Sc2Co4Ga3 (C2/m) by DFT (r2SCAN) -> electronic density of states at the Fermi level N(E_F) 0.29 per eV per atom
WPt4Cu (C2/m) by DFT (r2SCAN) -> electronic density of states at the Fermi level N(E_F) 0.53 per eV per atom